Calculated properties

[GGA-PBEsol] Ni6VNb [Pmm2]: density of states within about 0.4 eV of the Fermi level = 0.777 states/eV per atom
[WC] InPt7 [Fm-3m], mercury substituting for indium, 1 in 4: density of states within about 0.4 eV of the Fermi level = 1.037 states/eV per atom
[GGA-PBEsol] Sc3Sb2Te [P6_3/mmc]: density of states within about 0.4 eV of the Fermi level = 0.406 states/eV per atom
[GGA-PBEsol] WPO4F [C2/c]: density of states within about 0.4 eV of the Fermi level = 0.690 states/eV per atom
[GGA-PBEsol] PtCoCa2N [P4/mmm], neutral vacant cobalt site, 30-atom cell (remark: doubtful): density of states within about 0.4 eV of the Fermi level = 0.418 states/eV per atom, spin polarisation near the Fermi level = -2.62 %, net spin moment of the cell = 1.865 μB, largest spin moment on one atom = 1.007 μB
[HSE06 hybrid DFT] Al4Pt4Sr3 [I-42m], germanium substituting for aluminum, 1 in 12: density of states within about 0.4 eV of the Fermi level = 0.329 states/eV per atom
[BEEF-vdW] VCoPtPd [I-4m2], Rh substituting for Co, 1 in 8 (remark: doubtful): density of states within about 0.4 eV of the Fermi level = 1.029 states/eV per atom, spin polarisation near the Fermi level = -44.73 %, net spin moment of the cell = 3.327 μB, largest spin moment on one atom = 1.425 μB
[HSE06 hybrid DFT] TiCoAl [I4mm], neutral Ti vacancy, 27-atom cell: density of states within about 0.4 eV of the Fermi level = 0.530 states/eV per atom
[BLYP] Ru4TaTi3 [P4/mmm]: density of states within about 0.4 eV of the Fermi level = 0.717 states/eV per atom
[HSE06 hybrid DFT] ZnCo2ScGe2 [P-3m1], gallium substituting for zinc, 1 in 6: density of states within about 0.4 eV of the Fermi level = 0.419 states/eV per atom
[v2-sregTM] β-diniobium carbide, manganese substituting for niobium, 1 in 18: density of states within about 0.4 eV of the Fermi level = 0.483 states/eV per atom, spin polarisation near the Fermi level = 2.50 %, net spin moment of the cell = 1.454 μB, largest spin moment on one atom = 2.251 μB
[HSE06 hybrid DFT] WNbCr2C3 [Cm]: density of states within about 0.4 eV of the Fermi level = 0.306 states/eV per atom, spin polarisation near the Fermi level = -1.40 %, largest spin moment on one atom = 2.360 μB
[HSE06 hybrid DFT] InCo2Sc [P4/mmm], neutral vacant indium site, 32-atom cell: density of states within about 0.4 eV of the Fermi level = 0.357 states/eV per atom
[GGA-PBEsol] Zn4AuIr2 [Cmmm], neutral vacant zinc site (11-fold site), 28-atom cell: density of states within about 0.4 eV of the Fermi level = 0.389 states/eV per atom
[GGA-PBEsol] Sc4AsS4 [I4/m], gallium substituting for arsenic, 1 in 4: density of states within about 0.4 eV of the Fermi level = 0.362 states/eV per atom
[HSE06 hybrid DFT] Ti5HfN6 [P4/mmm]: density of states within about 0.4 eV of the Fermi level = 0.325 states/eV per atom